Simulation summary

At the r2SCAN with HSE06 band edges level, Cu on Al's site in Ga7AlAs8 (F-43m) (an ordered alloy, in the growth that favours it most, with chemical potentials relative to the elements of 0 eV for Cu and -1.24 eV for Al) (remark: not checked against measurements) shows a formation energy with Fermi level at valence band top (charge 0) of 1.51 eV, a formation energy with Fermi level at valence band top (charge -1) of 1.65 eV, a formation energy with Fermi level at valence band top (charge -2) of 2.25 eV and a formation energy with Fermi level in mid gap of 0.77 eV. At the rev-vdW-DF2 level, solid Os(C9H5F3N3)2(CO)2 (C9H5F3N3 has SMILES FC(F)(F)c1cc(-c2ccccn2)[n-]n1) (molecular crystal, space group P2/c, 4 formula units per primitive cell, an ordered model of a disordered crystal) shows a density of 2.092 g/cm³ and a lattice constant along the unique axis of 13.441 Å. According to HSE06 on r2SCAN geometries, an O atom (bonded to 3 In; 2.65 Å from the defect) at an O vacancy holding one H (charge -1; as H on metal; the missing O was bonded to 3 In and 1 Ga; nearest metals In at 2.2 Å, In at 2.6 Å, Ga at 2.7 Å, In at 2.8 Å and In at 3.3 Å) in amorphous indium gallium zinc oxide with an atomic ratio of In:Ga:Zn = 5:1:6 (remark: such values missed their lab check; a learned potential made the glass; it may ionize in a larger cell; metals trap two of the electrons, and in HSE06 such forms are almost never as stable as charge +1) has a quadrupole coupling C_Q of ¹⁷O of 4.79 MHz. At the r2SCAN molecular dynamics level, one impact of a neutral 15 eV Ar atom on monolayer WS2 (incident along the normal, aimed at a point 0.1 Å from the middle of the widest gap between the top atoms, on a line that passes 1.73 Å from S at the top and 1.87 Å from S at the top, slab at 0 K, depths below the host's highest atom, negative above it) (remark: one trajectory, not a mean) shows a distance from the projectile to its nearest atom (at 1.3 fs) of 3.72 Å, a distance from the projectile to its nearest atom (at 8.9 fs) of 3.16 Å, a distance from the projectile to its nearest atom (at 16.7 fs) of 2.65 Å, a distance from the projectile to its nearest atom (at 25 fs) of 2.25 Å, a distance from the projectile to its nearest atom (at 33.3 fs) of 2.12 Å and a distance from the projectile to its nearest atom (at 39.1 fs) of 2.17 Å. At the DFT (r2SCAN) level, a silicon substitutional on boron in hexagonal BN (net spin 0 μB at charge +1 and 1 μB at charge 0) (remark: such values missed their lab check) shows a relaxation energy (charge +1, from the geometry of charge 0) of 1.79 eV. According to DFT (r2SCAN), a Ga atom (bonded to 4 O; 2.75 Å from the defect) at interstitial H (charge +1; as a hydroxyl; nearest metals Ga at 2.4 Å, Ga at 2.5 Å, Ga at 2.7 Å, Ga at 2.7 Å and In at 3.5 Å) in amorphous In-Ga-O with In:Ga = 1:5 (remark: not checked against measurements; a learned potential made the glass; includes a lasting rearrangement of the glass; without the cell's charged background, about 0.2 eV higher per unit of positive charge; with the core hole its sign may differ) has an initial-state Ga 1s binding-energy shift (relative to its element's mean in the defect-free film) of -0.52 eV and an initial-state Ga 1s binding-energy shift (relative to the same atom without the defect) of 0.14 eV. According to r2SCAN on HSE06 geometries, interstitial Ag in beta-Si3N4 (P63/m) (charge 0, spin 1/2, about C3h symmetry, nucleus: N with 3 Si at 1.74 to 1.75 Å, 2.86 Å from the atom with the most spin, mean of 6 alike) has a quadrupole coupling eQVzz/h of ¹⁴N of -2.27 MHz and a net spin on the atom (in its Voronoi cell) of 0.034 electrons. According to r2SCAN+rVV10, initially bare Cu2O(111), after adsorbing 9.7 HCl per nm² (1.24 nm² cell) (remark: a rebuilt layer, which a real surface needn't reach; from a provisional projection) has a mean ICOHP of the intact back bonds to Cu before the modification (lifted surface Cu bonded to 3 Cl of the added atoms) of -1.00 eV and a mean ICOHP of the intact back bonds to Cu after the modification (lifted surface Cu bonded to 3 Cl of the added atoms) of -0.70 eV. At the r2SCAN+rVV10 level, isolated Nb atom on substrate-free 1T-HfS2 single layer with a cross-layer S vacancy pair on nearest-neighbour top and bottom sites (at the transition state for passing through) shows a distance from the sheet's mid-plane of 0.17 Å, a Bader charge of Nb of 0.32 e, a shortest Nb-S distance of 2.51 Å, a shortest Nb-Hf distance of 2.66 Å and a deformation energy of the sheet of 1.61 eV. At the RPBE on r2SCAN geometries level, magnesium in an interstitial position in hafnium carbide HfC (Fm-3m, cubic) (remark: not checked against measurements) shows a solution energy (against bulk Mg) of 7.71 eV. At the r2SCAN+rVV10 + harmonic transition-state theory on rescaled rev-vdW-DF2 geometries and vibrations level, outward diffusion of P at the Si-terminated hexagonal MoSi2(10-11) surface (1.4 P atoms/nm², from its most stable site up to 2.15 Å deep to that on the surface) (remark: not checked against measurements; a host atom moved far off its site; metastable, as a structure with a displaced host atom lies over 1 eV lower; the saddle leads to a state with a displaced host atom) shows a log10 of the rate constant in s⁻¹ (200 °C) of 4.7, a log10 of the rate constant in s⁻¹ (300 °C) of 6.2 and a log10 of the rate constant in s⁻¹ (400 °C) of 7.2. According to HSE06 on r2SCAN geometries, an In atom (bonded to 6 O; 2.62 Å from the defect) at two interstitial H from a split H2 (charge 0; as one H on metal and a hydroxyl; the metals nearest to either H are Zn at 1.6 Å, Zn at 2.4 Å, Zn at 2.4 Å, Zn at 2.5 Å and In at 2.6 Å) in amorphous In-Zn oxide (In:Zn = 1:2) (remark: such values missed their lab check, which had only other elements; a learned potential made the glass; the sign means little, as η is near 1) has a quadrupole coupling C_Q of ¹¹⁵In of 123 MHz. According to DFT (r2SCAN), Li on Ga's site next to Zn on Ga's site in wurtzite GaN (P63mc) (net spin 2 μB at charge +1 and 1 μB at charge 0) (remark: the spin is unsure; from an extrapolated curve; such values missed their lab check) has a relaxation energy (charge +1, from the geometry of charge 0) of 0.68 eV and a Huang Rhys factor (charge +1, from the geometry of charge 0) of 16. At the hybrid DFT (HSE06) level, an As vacancy near the interface of HfO2 on Ga-terminated GaAs(001) (1.8 Å into the GaAs from interface 1, the upper cation-terminated (001) face of GaAs against HfO2, at a site bonded to 4 Ga) (remark: one site in one model; this method missed its lab check) shows a transition level above valence band of amorphous HfO2 (+1/0) of 3.05 eV, a transition level below conduction band of amorphous HfO2 (+1/0) of 2.50 eV, a transition level above valence band of GaAs (0/-1) of 0.90 eV, a transition level below conduction band of GaAs (0/-1) of 0.35 eV, a transition level above valence band of amorphous HfO2 (0/-1) of 3.07 eV and a transition level below conduction band of amorphous HfO2 (0/-1) of 2.49 eV. According to HISS, an H atom in an interstitial position near the boundary between orthorhombic HfO2(100) and amorphous SiO2 (1.5 Å into the amorphous SiO2 from interface 2, bonded to 1 O at charge +1, bonded to 1 Hf + 1 Si at charge -1, Fermi level at the VBM of orthorhombic HfO2, against H2 molecules) (remark: one site in one model; not checked against measurements) has a formation energy (charge +1) of -4.97 eV. At the hybrid DFT (HSE06) level, a rhodium substitutional on aluminum in α-Al2O3 (R-3c, rhombohedral) (charge +2, spin 1, about C1 symmetry, nucleus: O with 4 Al at 1.85 to 2.02 Å, 3.48 Å from the atom with the most spin, mean of 2 alike) shows an isotropic ¹⁷O hyperfine coupling a of -1.86 MHz, an axial ¹⁷O hyperfine coupling b (A∥ = a + 2b) of -1.99 MHz, a quadrupole coupling eQVzz/h of ¹⁷O of 2.12 MHz, a field-gradient asymmetry η of 0.60, a net spin on the atom (in its Voronoi cell) of 0.019 electrons and a net s spin on the atom (in its PAW sphere) of 0.001 electrons. According to r2SCAN+rVV10, the band of the symmetric C-H stretch of CH3 bonded to Si (one mode per cell) at the reacting site after the step SiH3CH3(g) → SiH2CH3* + H* (at two bonded surface atoms (bare Ge and bare Ge)) on otherwise hydrogen-covered silicon (110) face (1.3 nm² cell) (remark: the product may have lower forms) has a mean length of the stretching bonds of 1.094 Å and a Cartesian force constant between the bond's two atoms (along the bond) of 30.3 eV/Å². According to transition-state theory on HSE06-D3(BJ)//r2SCAN+rVV10, the reaction SiH(NMe2)3 → SiH(NMe2)2* + NMe2* (dissociative adsorption) on bare Ge(100), with buckled dimers (p(2×2)) (1.28 nm² cell) (remark: r2SCAN+rVV10 missed its lab check on barriers; a higher saddle may lie on the way) has a log10 of the rate constant of crossing the barrier in s⁻¹ (from the adsorbed state, 100 °C) of -0.1, a log10 of the rate constant of crossing the barrier in s⁻¹ (from the adsorbed state, 200 °C) of 2.6, a log10 of the rate constant of crossing the barrier in s⁻¹ (from the adsorbed state, 300 °C) of 4.4 and a log10 of the rate constant of crossing the barrier in s⁻¹ (from the adsorbed state, 400 °C) of 5.6. At the rev-vdW-DF2 level, the reaction MoCp(NO)* → Mo(Cp)* + NO* on Mo(111) (remark: this method missed its lab check; only an estimate, as no saddle converged) shows an activation barrier from the adsorbed reactant of 0.23 eV. According to BEEF-vdW on rev-vdW-DF2 geometries, an ordered monolayer of the amine C12H27N (R-NH2 → RNH2*, R = dodecyl) on pristine (110) face of RuO2 (2.55 molecules per nm², 1 per cell) (remark: not checked against measurements; r2SCAN+rVV10's magnetism here may be an artefact; without spin, though the layer may be magnetic) has a reaction energy per molecule (from the uncoated surface and the gas, negative if favourable) of -2.36 eV. According to HISS, In on Al's site near the interface of Al2O3 on As-terminated In0.5Ga0.5As(001) (0.4 Å into the amorphous Al2O3 from interface 1, the upper As-terminated (001) face of In0.5Ga0.5As against Al2O3, at a site bonded to 4 O) (remark: one site in one model; shallow levels aren't counted; includes a wider rearrangement of the stack) has a stable charge with the Fermi level at the VBM of In0.5Ga0.5As of 0.00 e and a stable charge with the Fermi level at the CBM of In0.5Ga0.5As of -2 e. According to LAK on r2SCAN geometries, a Ga atom (bonded to 4 O; 3.96 Å from the defect) at an O vacancy holding one H (charge -1; as H on metal; the missing O was bonded to 2 In and 2 Zn; nearest metals In at 2.0 Å, Zn at 2.0 Å, In at 2.1 Å, Zn at 2.3 Å and Ga at 3.4 Å) in amorphous In-Ga-Zn oxide (In:Ga:Zn = 2:1:2) (remark: such values missed their lab check; a learned potential made the glass; it may ionize in a larger cell; metals trap two of the electrons, and in HSE06 such forms are almost never as stable as charge +1) has a quadrupole coupling C_Q of ⁷¹Ga of -18.6 MHz. According to r2SCAN+rVV10, an unsupported (110) slab of rutile TiO2 (space group P42/mnm) containing 6 cation layers (2×1 cell, bare, doped with 1 Ce for Ti per 38 Å² cell, dopants in the second cation layer) (remark: not checked against measurements) has a mean effective coordination number of Ce of 5.9, a mean bond length of Ce of 2.170 Å, a mean Bader charge of Ce of 2.38 e and a mean change in the bond vectors far from the dopants of 0.01 Å. According to r2SCAN+rVV10, polar Pca2₁ ZrO2 with cation-site fractions of 3.12% Y and 3.12% V (stress-free, one quasi-random Zr30YVO64 cell, uniform polarization reversal with the polar and spacer layers swapping roles) (remark: this method missed its lab check; real films switch at far lower fields) has an intrinsic coercive field from the path's steepest slope (forward) of 7.5 MV/cm and an intrinsic coercive field from the path's steepest slope (backward) of 8.2 MV/cm. According to DD-PBE0 on HSE06 geometries, an indium substitutional on gallium neighboring the oxygen self-interstitial in beta-Ga2O3 (charge -1, spin 1/2, on the Ga site with 6 O at a mean 2.00 Å, about C1 symmetry, nucleus: In with 7 O at 2.10 to 2.29 Å, part of the defect, 2.29 Å from the atom with the most spin) (remark: this charge is never the stable one; the isotropic part lacks core polarization) has an isotropic ¹¹⁵In hyperfine coupling a of -162 MHz and an axial ¹¹⁵In hyperfine coupling b (A∥ = a + 2b) of -4.74 MHz. According to RPBE//rev-vdW-DF2, Al(CH3)3 adsorbed on Al/Sc-terminated Al3Sc(111) precovered with 2.5 (MeCp) per nm² (2.03 nm² cell) (remark: the same calculation in rev-vdW-DF2 missed its lab check on clean surfaces; the surface itself rearranges; may include a further rebuilding of the surface) has an adsorption energy (negative if bound) of 0.17 eV. At the RPBE ΔSCF on r2SCAN+rVV10 geometries level, a surface Cu atom (bonded to 8 Cu, and to Cl and Si of the adsorbate; 0.1 Å above the adsorbate-free surface's top heavy atom; one of 2 alike) beside reacted SiHCl3 (split into Cl2HSi (on Cu) and Cl (on Cu)) on pristine copper (100) substrate (coverage 0.99 per nm²) (remark: its lab check passed, but had no case like this; other products may be lower) shows a core-level Cu 2p3/2 binding energy (from the Fermi level, calibrated to one measured line) of 932.65 eV and a core-level Cu 2p3/2 binding-energy shift (relative to the substrate's own line) of -0.16 eV. According to HSE06 ΔSCF, an O atom (bonded to 1 H at 1.00 Å and 3 Ga at 1.97 to 2.20 Å; bonded to the added H; 3.2 Å into the amorphous InGa3Zn2O8 from the interface) at Ti on Ga's site with added H (charge +2; 2.7 Å into the amorphous InGa3Zn2O8 from the interface) in a stack of a-HfO2 on a-InGa3Zn2O8 (remark: atoms' shifts narrowly missed their lab check; one small model of the interface; includes a wider rearrangement of the stack) has a core-level O 1s binding-energy shift (relative to the mean line inside the amorphous InGa3Zn2O8 without the defect) of 1.01 eV. At the DFT (r2SCAN) level, B at the Cu(111)/TaN(0001) coincidence interface with Ta-terminated WC-type TaN (one solute atom per 0.66 nm², matched at 4:3 surface cells, rotated by 30°, TaN strained by -0.6% and -0.6%) (remark: not checked against measurements; an idealized interface, with no sites tried inside the TaN) shows a segregation energy from an interstitial site in bulk Cu (negative if bound) (most stable site) of -1.47 eV. According to DFT (r2SCAN), a carbon substitutional on arsenic neighboring a boron-site vacancy in cubic AsB (charge -1, C3v symmetry, local vibrational mode: the 4th highest of 5, in a phonon gap) (remark: its lab check passed, but had no case like this; the ground state's spin is unsure; another spin is lower in r2SCAN) has an isotope shift of the harmonic wavenumber (¹³C in place of ¹²C at the defect's C) of -10.7 cm-1. At the DD-r2SCAN level, a magnesium substitutional on hafnium neighboring hydrogen in an interstitial position in hafnium zirconium oxide HfZrO4 (Pc, monoclinic) (net spin 1 μB at charge 0 and 0 μB at charge -1, in a metastable form at charge -1) (remark: one charge is never the lowest (negative U); such values missed their lab check) shows an effective phonon energy (charge 0, along the 0/-1 configuration coordinate) of 33 meV, a relaxation energy (charge -1, from the geometry of charge 0) of 1.51 eV, a Huang Rhys factor (charge -1, from the geometry of charge 0) of 35, an effective phonon energy (charge -1, along the 0/-1 configuration coordinate) of 39 meV and an emission width at 0 K (electron capture at charge 0) of 0.60 eV. At the DFT (r2SCAN) level, near-interface V_O, SiO2 on the polar faces of Al0.25Ga0.75N (1.8 Å into the amorphous SiO2 from interface 2, the N face, (000-1), of Al0.25Ga0.75N against SiO2, at a site bonded to 1 Ga + 1 Si) (remark: one site in one model; the defect moves or rebonds away from this site; not converged with the cell's size; the same calculation in HSE06 missed its lab check) shows an effective correlation energy U (charge +1) of -1.59 eV.